DFT results

MACE-MPA-0 (machine-learned potential) run on SrCu2O3 (strontium copper oxide) (Pmmn), -1.5% strain along the [001] axis, no transverse cell relaxation (remark: doubtful: the result may have an error that comes from the set-up or the analysis; without LO-TO splitting) finished: ω_max(Γ) = 545 cm-1
HSE06 hybrid DFT run on AgCd2InS4 (silver cadmium indium sulfide) (I-42m) (remark: without LO-TO splitting) finished: ω_max(Γ) = 318 cm-1